Simulation summary

Q: What does SevenNet-0 (machine-learned potential) give for a nanosheet of Mo3S4Se2 (-1% in-plane biaxial strain) (remark: without LO-TO splitting)?
A: The maximum zone-center phonon frequency (no LO-TO splitting) is 422 cm^-1.

Task: estimate the DFT (PBEsol) result for tantalum nitride (space group P6_3mc, No. 186) (remark: without LO-TO splitting).
Answer: maximum zone-center phonon frequency (no LO-TO splitting) 663 cm^-1